First-principles data

Compound	Symmetry	Case	Method	Result
Fr2SbH	Pnma, no. 62	-	r2SCAN+rVV10	incompressibility 9 GPa
Mn2ZnS3	Cmc2_1, no. 36	-	DFT-r2SCAN	formation energy from the elements -1.06 eV/atom
Ti2PtTe4	R-3m, no. 166	-	r2SCAN+rVV10	magnetization M 0.00 μ_B/atom
Ni3Nb2P4	P2_1/m, no. 11	-	r2SCAN+rVV10	mean atomic volume 13.7 Å³ per atom
NbLa2Ba2As5	Pnma, no. 62	-	DFT-r2SCAN	density 5.44 g/cm3; signed distance to the hull of all other phases (positive above) 45 meV atom⁻¹; E_coh 4.64 eV/atom
Co7Ge3	C2/m, no. 12	(001) facet	DFT-r2SCAN	E_surf 1.47 J/m^2
Pd5Si2F2	P21	-	DFT-r2SCAN	density 7.20 g/cm3; signed distance to the hull of all other phases (positive above) 82 meV atom⁻¹; E_coh 4.78 eV/atom; N(EF) 0.23 per eV per atom
SnHgSr	F-43m, no. 216	(100) facet	r2SCAN+rVV10	E_surf 0.76 J/m^2